First-principles data

A thin (110)-oriented layer of Au2La (about 8 Å thick) was studied in PBEsol, where its electron work function equals 3.5 eV.
Cd substituting for Zn (6-fold site) in SrZn2 in P63/mmc (1 in 24) was studied in BEEF-vdW (remark: doubtful: it includes the strain energy of another functional's geometry), where its substitution energy equals 0.0 eV.
A sheet of InGa5Te4S2 in Cm (2 layers) was studied in LDA (remark: doubtful), where its ionisation energy equals 5.5 eV.
Within HSE06, a (110)-oriented AgY2Mg surface in P4/mmm (5.2 Å film) is found to have an electron work function of 3.5 eV.
CuMgP in P63mc was studied in PET-MAD-S 1.6+D3(BJ) (machine-learned potential) (remark: without LO-TO splitting), where its highest-frequency Γ mode without LO–TO splitting equals 335 cm⁻¹.
Within AM05, CrTiN2 in P-3m1 (remark: not the ground state) is found to have a DOS near EF (about ±0.4 eV) of 0.643 states/eV per atom, a spin polarisation in the vicinity of the Fermi level of 39.40 % and a maximum local spin moment of 2.472 μB.
Within PBEsol+DMFT, an iron atom occupying a platinum lattice site (next to 12 Pt) in Pt7Cr in Fm-3m (14.3% Fe) is found to have a maximum PM-phase persistent d-shell moment of 3.269 μB and a largest instantaneous d-shell magnetic moment of 3.577 μB.
Within LDA, a neutral O interstitial in H4CoO2Br2 in C2/m (27-atom cell) is found to have a net spin magnetisation per cell of 9 μB and a maximum local spin moment of 2.455 μB.
SnZnGeO5 in C2/c was studied in SG4, where its average volume per atom equals 13 Å^3/atom.
Fe4Co in Fmmm was studied in HSE06, where its DOS near EF (about ±0.2 eV) equals 0.367 states/eV per atom, its spin polarisation in the vicinity of the Fermi level equals -47.08 % and its maximum local spin moment equals 2.940 μB.
Within SCAN+rVV10, a (10-10)-oriented PtHf6Se2 surface in P-62m (19.2 Å film) is found to have an electron work function of 3.9 eV.
Within PBEsol0, Ga3Fe in P42/mnm is found to have a calculated max. energy gap near EF of 1.538 eV and a calculated occupied-unoccupied gap of 1.538 eV.
Within optPBE-vdW, Ta2PtTe6 in C2/m (remark: doubtful: it includes the strain energy of another functional's geometry) is found to have a formation energy per atom of -0.3 eV per atom.
A neutral missing scandium atom (10-fold site) in CoSc2Si2 in C2/m (30-atom cell) was studied in LDA, where its DOS near EF (about ±0.4 eV) equals 0.702 states/eV per atom.
A scandium atom occupying an yttrium lattice site in Al3IrY2 in P63/mmc (1 in 12) was studied in r2SCAN, where its DOS near EF (about ±0.4 eV) equals 0.504 states/eV per atom.
a (110)-oriented PdCoTi4 surface in P4/mmm (8.5 Å film) was studied in r2SCAN+rVV10, where its electron work function equals 4.0 eV.